DFT results

Experiment gives Al2O3 (phase not stated) a band gap of 8.7 eV. Within WC, the aluminum oxide Al₂O₃ [R3m] is found to have a theoretical energy band gap of 4.09 eV.